Computed values

ZrSi2 (space group Cmcm), Li on Si's site, the lowest of the inequivalent sites by r2SCAN → Bader charge of Li 0.82 e, magnetic moment of Li 0 μB, relaxation volume 0.0 Å³, shortest Li-Si distance 2.52 Å, shortest Li-Zr distance 2.72 Å
hexagonal molybdenum monocarbide (space group #187), lithium interstitial by r2SCAN → Bader charge of Li 0.75 e, magnetic moment of Li 0 μB, relaxation volume 6.1 Å³, shortest Li-C distance 1.77 Å, shortest Li-Mo distance 2.25 Å
tetragonal Ta₄N₃ (space group #139), migration of the lithium interstitial, vacancy-ordered rock-salt structure by r2SCAN → Bader charge of Li (at the transition state) 0.80 e, magnetic moment of Li (at the transition state) 0 μB, relaxation volume (at the transition state) 9.8 Å³, shortest Li-N distance (at the transition state) 1.71 Å, shortest Li-Ta distance (at the transition state) 2.06 Å
alpha-quartz SiO2 (space group P3221), Ga on Si's site next to interstitial Li, charge 0, atom: Li with 4 O at 1.91 to 2.00 Å and 1 Si at 2.61 Å, part of the defect by r2SCAN → Bader charge of Li (ground state) 0.86 e
wurtzite gallium nitride (space group #186), lithium interstitial adjacent to a lithium dopant on a gallium site, charge -1, atom: Li with 4 N at 1.85 to 2.23 Å and 1 Li at 1.92 Å, part of the defect by r2SCAN → Bader charge of Li (ground state) 0.82 e
hexagonal zirconium diboride (space group #191), lithium interstitial by r2SCAN → Bader charge of Li 0.76 e, magnetic moment of Li 0 μB, relaxation volume 9.3 Å³, shortest Li-B distance 1.89 Å, shortest Li-Zr distance 2.05 Å
cubic titanium carbide (space group #225), migration of the lithium interstitial by r2SCAN → Bader charge of Li (at the transition state) 0.78 e, magnetic moment of Li (at the transition state) 0 μB, relaxation volume (at the transition state) 10.7 Å³, shortest Li-C distance (at the transition state) 1.73 Å, shortest Li-Ti distance (at the transition state) 1.91 Å
orthorhombic titanium disilicide (space group #63), migration of the lithium interstitial, cell edges ordered a < c < b by r2SCAN → Bader charge of Li (in the lowest state) 0.76 e, magnetic moment of Li (in the lowest state) 0 μB, relaxation volume (in the lowest state) 12.2 Å³, shortest Li-Si distance (in the lowest state) 2.08 Å